α-cristobalite SiO2(101) with a single-silanol surface concentration of 4.9 × 10¹⁴ cm⁻², reaction O-H* + SnCl4 → O-SnCl3* + HCl (first ligand exchange), 1.63 nm² cell
functional: r²SCAN+rVV10
E_HOMO − E_vac of the slab before the reaction step: -8.31 eV
lowest unoccupied eigenvalue of the slab prior to the step (E_vac = 0): -1.59 eV
E_HOMO − E_vac of the slab after the reaction step with any gaseous product removed: -7.89 eV
E_LUMO − E_vac of the slab after reaction, with any gaseous byproduct removed: -3.84 eV

β-Si3N4(10-10) surface with 4.5 NH2 groups and 4.5 NH groups per nm², etch step (*N)Si(OH)3 + H2O(g) → *NH + Si(OH)4(g) (H2O breaking the last Si-N back bond, with a neighbouring group of the surface as the proton's relay; once the site has reacted with 2 H2O; the site also has a dative bond to *NH2), 1.32 nm² cell
functional: r²SCAN+rVV10
remark: other bonds change too
E_HOMO − E_vac of the slab (after the step, any gaseous product desorbed): -4.77 eV
vacuum-referenced energy of the slab's lowest unoccupied state after reaction and desorption of any volatile product: -0.77 eV
change in supercell dipole along the outward surface normal, from the pre-reaction surface to the post-reaction surface free of gaseous products: 0.19 e Å

H-Ge(100) surface (2×1, 1 H on each dimer atom), etch step (*Ge)2GeI2 → the surface without it + GeI2(g) (GeI2 leaving; once the site has reacted with 1 HI), 1.28 nm² cell
functional: r²SCAN+rVV10
remark: its k-points omit Γ, so the gap may be too wide
E_HOMO − E_vac of the slab before reaction: -5.18 eV
vacuum-referenced lowest unoccupied eigenvalue of the slab prior to the step: -3.69 eV
E_HOMO − E_vac of the slab (after the step, any gaseous product desorbed): -5.07 eV
vacuum-referenced energy of the slab's lowest unoccupied state after reaction and desorption of any volatile product: -4.61 eV

F/Si0.5Ge0.5(100)-(2×1) at a coverage of one F on each dimer atom, etch step (*Ge)(*Si)GeF2 + F2(g) → (*Si)GeF3 + *GeF (F2 breaking the Ge-Ge back bond; once the site has reacted with 1 F2), at the Ge that starts bonded to F at 1.72, F at 1.78, Si at 2.40 and Ge at 2.43 Å, whose 2.43 Å bond breaks, 1.22 nm² cell
functional: r²SCAN+rVV10
remark: its k-points omit Γ, so the gap may be too wide; one random arrangement of the alloy
E_HOMO − E_vac of the slab before reaction: -7.05 eV
vacuum-referenced lowest unoccupied eigenvalue of the slab prior to the step: -5.56 eV
E_HOMO − E_vac of the slab (after the step, any gaseous product desorbed): -7.27 eV
vacuum-referenced energy of the slab's lowest unoccupied state after reaction and desorption of any volatile product: -5.62 eV